Simulation summary

Na₂O (P4₂/mnm, No. 136) by HISS -> Γ-point frequency of the computational cell's topmost phonon branch 416.9 cm-1
ordered Sn₀.₄Ge₀.₂Si₀.₄ (R3̄m, No. 166) by PET-MAD-S 1.6 (machine-learned potential) -> lowest zone-center optical phonon frequency (negative if imaginary) 32.30 cm-1